Calculated properties

[r²SCAN] BaIr2Tl5 [Immm], at 3 GPa: theoretical band gap = 0.00 eV